Calculated properties

compound	symmetry	method	remark	result
KRhAsF	P4/mmm, No. 123	DFT-r2SCAN	-	volume 22.2 Å³ per atom
(001) Tl2Si4O9 surface	C2, No. 5	r2SCAN+rVV10	-	ionization potential 5.53 eV
10^20.02 cm⁻³ Ga-doped germanium grown at a temperature of 850 °C	-	r2SCAN	-	log10 of the holes per cm³ 20.02; log10 of the solubility per cm³ 20.91; supersaturation -0.669 eV
KPbBiF6 (potassium lead bismuth fluoride)	Imm2, No. 44	DFT-r2SCAN	-	theoretical band gap 4.90 eV
Cl on Si(111) at −1% strain	-	DFT-PBEsol	counted from the hydrogen-terminated face	added surface stress -0.338 N/m
Cs3NbO4 (cesium niobium oxide)	P21/m, No. 11	DFT-r2SCAN	-	theoretical band gap 4.33 eV
K2Tl10U3O15 (potassium thallium uranium oxide)	C2/m, No. 12	DFT-HSE06	-	theoretical band gap 2.70 eV
Cd5O2(OH)6	R-3m, No. 166	r2SCAN+rVV10	-	density 5.31 g/cm³; energy above competing phases 90 meV/atom; cohesive energy 3.41 eV/atom